Computed values

Crystal & Space group & Case & measured & Theory & Remark & Result \\
\hline
amorphous InGaZnO$_{4}$ cooled from the melt at 3 K/ps & - & Zn atom (bonded to 4 O at 1.90 to 2.11 Å), defect-free, quenched sample 1 & - & HSE06 on r²SCAN geometries & such values missed their lab check; a learned potential made the glass & ⁶⁷Zn quadrupole coupling C_Q (eQV_zz/h) 25.9 MHz \\
Ir (iridium) & Fm$\bar{3}$m & free-standing (100) nanofilm (thickness 0.77 nm), 4 atomic layers, with 6.7 F atoms/nm² adsorbed in an ordered layer on the top face, 300 K, current along [011] & - & r2SCAN & not checked against measurements & ballistic conductance normalised to width 14.2 G₀/nm; ballistic conductance per unit area 1.42 ×10¹⁵ S/m²; ballistic conductance per unit area relative to bulk 0.710; ratio of electrical conductivity to that of the bulk for a common constant relaxation time 0.407; fraction of the adsorbate-free film's ballistic conductance along the same lattice direction 0.641 \\
NiAl (nickel monoaluminide) & Pm$\bar{3}$m & in uniaxial strain normal to (100), lateral lattice held & - & r2SCAN & run without spin, though a magnetic state lies lower at the highest stress; past the first instability in r2SCAN & ΔV/V$_{0}$ at 39% tensile strain 39.0 %; ΔV/V$_{0}$ at 42% tensile strain 42.0 %; ΔV/V$_{0}$ at 45% tensile strain 45.0 %; ΔV/V$_{0}$ at 48% tensile strain 48.0 %; ΔV/V$_{0}$ at 51% tensile strain 51.0 %; ΔV/V$_{0}$ at 54% tensile strain 54.0 % \\
SiH$_{2}$CH$_{2}$CHCH$_{2}$_ads → SiHCH$_{2}$CHCH$_{2}$_ads + H_ads on silicon-terminated NiSi$_{2}$(111) & - & - & - & optB88-vdW//rev-vdW-DF2 & the same calculation in rev-vdW-DF2 missed its lab check; the saddle is mainly another motion than the bond's breaking & forward activation barrier from the adsorbed reactant 0.68 eV \\
α-cristobalite SiO$_{2}$(101) with 4.9 Q³ silanols/nm² & - & surface O atom (bonded to Si, and to Zr of the adsorbate; 0.3 Å below the adsorbate-free surface's top heavy atom) beside the adsorbed product of the step O-Zr(C5H5)(NMe2)2* + H → O-Zr(C5H5)(NMe2)* + HNMe2 (earlier: ZrCp(NMe2)3 binds at O-H and loses NMe2 as HNMe2), coverage 0.61 per nm² & - & r²SCAN ΔSCF on r²SCAN+rVV10 geometries & its lab check passed, but had no case like this; the product may have lower forms & O 1s XPS binding energy referred to the vacuum level of the surface before adsorption and calibrated to a single measured peak 536.26 eV; XPS chemical shift of O 1s from the substrate component -1.71 eV; O 1s initial-state shift vs. the substrate line -0.96 eV; final-state component of the O 1s CLS (referenced to the substrate line) -0.75 eV \\
aqueous-phase scission of the silicon–germanium bond in Si(GeH$_{3}$)F$_{2}$-GeH$_{3}$ (a molecular model for SiGe) by the HF$_{2}$⁻ ion & - & 3 further explicit waters, etchant at 1 mol/L, associative path & - & r²SCAN-D4/SMD//B3LYP-D4 & this method missed its lab check; B3LYP-D4 and ωB97M-V disagree, so the saddle may be misplaced; ωB97M-V's barriers for Ge and SiGe are far above those from measured etch rates & ΔG‡ at 25 °C (maximum rise in G from the reactants or any prior minimum) 30.9 kJ mol⁻¹; log10(k$_{Eyring}$/s⁻¹) per bond at 25 °C with 1 mol/L etchant 7.4 \\
adsorbed CH$_{3}$C(C)C(CH$_{3}$)O on Ru(0001) & - & - & - & rev-vdW-DF2 & - & minimum adsorbate–surface C–Ru distance 1.99 Å; minimum adsorbate–surface O–Ru distance 2.08 Å; longest C-C bond length in the adsorbate 1.52 Å; C–O bond length in the adsorbate 1.28 Å \\
amorphous In-Zn-O with In:Zn = 1:5 & - & Zn atom (bonded to 4 O at 1.93 to 2.03 Å), defect-free, quenched sample 1 & - & r²SCAN with semicore states & such values missed their lab check; a learned potential made the glass & ⁶⁷Zn quadrupole coupling C_Q (eQV_zz/h) 25.6 MHz \\
lutetium-doped wurtzite Ga$_{0.75}$Sc$_{0.25}$N (4.17% of cation sites) & - & stress-free, one quasi-random Ga34Sc12Lu2N48 cell, single domain & - & r2SCAN & the same calculation in r2SCAN+rVV10 missed its lab check & piezoelectric charge constant d33 10.0 pm/V; piezoelectric charge constant d31 -4.0 pm/V; piezoelectric charge constant d15 -3.2 pm/V; film piezoelectric modulus d33,f under substrate clamping, along c 6.27 pm/V \\
Si (silicon) & - & substitutional Zn (ZnSi), in its lowest form at each charge & Si (Fd-3m): defect level above the valence band = 0.32 eV (for Zn, double acceptor, 0/-, substitutional) & r2SCAN & - & (−/2−) level relative to the valence band maximum 0.46 eV; pressure coefficient of the (-1/-2) transition level relative to the valence band maximum -3 meV/GPa; pressure dependence of the (-1/-2) level depth below E$_{C}$, d(E$_{C}$ − E$_{T}$)/dP -15 meV/GPa \\
LuNi$_{2}$ Laves phase & Fd$\bar{3}$m & r2SCAN structure & - & HSE06 + Boltzmann transport with a constant mean free path & not checked against measurements & transverse orbital magnetoresistance Δρ/ρ at Bλ = 100 T nm (averaged over three axes) 1.8 %; transverse orbital magnetoresistance Δρ/ρ at Bλ = 1000 T nm (averaged over three axes) 45 %; orbital LMR at B × MFP = 100 T nm (mean of three axes) 0.74 %; orbital LMR at B × MFP = 1000 T nm (mean of three axes) 16 % \\
vacuum-separated HfO$_{2}$ (110) slab containing 8 cation planes and constructed from the non-centrosymmetric orthorhombic structure (space group Pca2_1) & - & polar axis c, with 1 NH3 taken up on each face per 36 Å² cell & - & r²SCAN+rVV10 & not checked against measurements & surface stress σ$_{s}$ parallel to the 5.04 Å side of the cell (+ tensile, − compressive) -2.16 N/m; surface stress component perpendicular to the 5.04 Å axis (positive in tension) 0.74 N/m; absolute in-plane shear surface stress parallel to the 5.04 Å cell edge 0.04 N/m \\
non-crystalline SiBCN with 8 atom % H (represented by Si$_{28}$B$_{24}$N$_{54}$C$_{8}$H$_{10}$) & - & reaction B-C + H2 → B-H + H-C of one molecule with one B-C bond, at one 1.61 Å bond picked as typical, with the attacked B bonded to 2 N and 1 C, and the leaving C to 1 B and 3 Si at angles of 102°, 110° and 132° to the bond & - & rev-vdW-DF2 on r²SCAN+rVV10 geometries & barely checked against measurements; the glass is a bond-switching model; other bonds change too; this glass's gap and easiest reactions may be those of defects; probably about 0.2 eV too low, to judge by coupled cluster on molecules & energy of the transition state with respect to the separated reactants (free molecule and glass) 2.10 eV; activation barrier ΔE‡ referenced to the molecule's most stable precursor state at the bond 2.29 eV \\
gas-phase dissociation BMe(OMe)2 → BMe(OMe) + OCH3 & - & - & - & CCSD(T)//ωB97X-D3(BJ) & not checked against measurements & bond dissociation energy at 0 K 5.79 eV \\
cation–anion codoped Pca2₁ Hf$_{0.5}$Zr$_{0.5}$O$_{2}$ (Nb on 6.25% of cation sites, N on 3.12% of anion sites) & - & stress-free, one quasi-random Hf15Zr15Nb2O62N2 cell & - & r2SCAN & - & mean static dielectric constant at fixed strain 25.1; static dielectric constant along the long a axis at fixed strain 20.9; κ along b (static, fixed strain) 27.2; clamped static relative permittivity along the polar axis c 27.1 \\
Ge-doped GaAs (F-43m, 6.9×10²⁰ cm⁻³, 3.12% of As sites substituted) & - & periodic array of neutral dopants, at the undoped r2SCAN lattice, no spin-orbit coupling & - & HSE06 on r²SCAN geometries & not checked against measurements & L-valley energy relative to the conduction band minimum in the undoped host 0.411 eV; shift of the L-point conduction band valley relative to E$_{C}$ after doping -0.017 eV \\
adatom of Se on free-standing monolayer WSe2 (2H) under 2% biaxial compression & - & - & - & r²SCAN+rVV10 & not checked against measurements & charge-neutral formation energy relative to the elemental solid of Se 1.45 eV; E^f(q = 0) at the W-rich limit 2.25 eV; E^f(q = 0) at the Se-rich limit 1.45 eV \\
wurtzite Ga0.75Sc0.25N with Gd on 12.5% of the cation sites & - & stress-free, one quasi-random Ga30Sc12Gd6N48 cell, single domain & - & PBEsol & the same calculation in r2SCAN+rVV10 missed its lab check & piezoelectric charge constant d33 21.0 pm/V; piezoelectric charge constant d31 -8.1 pm/V; piezoelectric charge constant d15 -3.7 pm/V; film piezoelectric modulus d33,f under substrate clamping, along c 11.16 pm/V \\
O-decorated interface (28.2 O/nm²) between two (110)-oriented C11b MoSi$_{2}$ crystals & - & listed from the bottom up, close-packed rows parallel & - & RPBE & the same calculation in r2SCAN missed its lab check; an idealized interface; the parted faces rebuild; a lower structure may exist & W$_{sep}$,min 0.73 J/m² \\
MgO (magnesium oxide) & - & P on the O site (PO), in its lowest form at each charge & - & HSE06 & the supercell may bias an open shell's anisotropy; not checked against measurements & slope of the defect formation energy versus biaxial strain in the (001) plane (tensile positive) for charge state 0 -294 meV/%; strain derivative of the defect formation energy for uniaxial stress along [110] (tensile strain positive), charge state 0, minimum over defect orientations -168 meV/%; rate of change of the formation energy with uniaxial-stress tensile strain along [110], q = 0, highest value over orientations -112 meV/% \\
SiO$_{2}$/GaN (polar faces) & - & interstitial H (charge +1; 2.4 Å into the amorphous SiO2 from the interface at the N face (000-1) of GaN; nearest its centre are H at 0.0 Å, O at 1.0 Å and O at 1.4 Å) in a stack & - & PBEsol on HSE06 geometries & atoms' shifts narrowly missed their lab check; one small model of the interface & defect-induced O 1s core-level binding-energy shift without final-state effects, for an individual atom 1.0 Å from the defect centre 2.71 eV; defect-induced O 1s core-level binding-energy shift without final-state effects, for an individual atom 1.4 Å from the defect centre 1.44 eV; defect-induced Si 2p core-level binding-energy shift without final-state effects, for an individual atom 2.2 Å from the defect centre 1.37 eV; defect-induced O 1s core-level binding-energy shift without final-state effects, for an individual atom 2.3 Å from the defect centre 0.81 eV; defect-induced Ga 2p core-level binding-energy shift without final-state effects, for an individual atom 2.4 Å from the defect centre 1.14 eV; defect-induced O 1s core-level binding-energy shift without final-state effects, for an individual atom 2.6 Å from the defect centre 0.75 eV \\
bare (110) face of tungsten & - & MoCl5 adsorbed on a full inhibitor layer of trimethylamine (bound by NMe3 → C3H8N* + ½ H2; 3.4 per nm²), 1.48 nm² cell, gas at 10 Pa & - & transition-state theory on rev-vdW-DF2//r²SCAN+rVV10 & not checked against measurements; with estimated vibrations & log10 of the equilibrium site occupancy (fraction of sites) by the intact molecule at 400 °C, neglecting reactions 0.0 \\
F⁻-induced Si–Ge bond scission in the SiGe model cluster SiH(GeH$_{3}$)(SiH$_{3}$)-GeH$_{3}$ in water & - & 3 further explicit waters, etchant at 1 mol/L, associative path & - & B3LYP-D4/C-PCM & this method missed its lab check; ωB97M-V's barriers for Ge and SiGe are far above those from measured etch rates & Gibbs free energy increase at 25 °C between the two points that define the ωB97M-V barrier 115.0 kJ mol⁻¹ \\
BuOH adsorbed on TiN(111), with a full layer of O in the places of the next N, and H on one O in three & - & coverage 1.08 per nm², intact & - & r²SCAN+rVV10 & an idealized termination & minimum H-bond length, surface O-H···O (H···acceptor distance) 1.66 Å; largest Δr(C–O) upon adsorption 0.014 Å; largest Δr(O–H) upon adsorption 0.012 Å \\